DFT results

1. Sc4InN5 in I4/m: DFT-PBEsol hole mass (harmonic mean over directions) 0.433 m_e, shear modulus (Hill average) 141.7 GPa, Young's modulus (Hill average) 345.5 GPa, elastic constant C11 379.8 GPa, elastic constant C12 113.3 GPa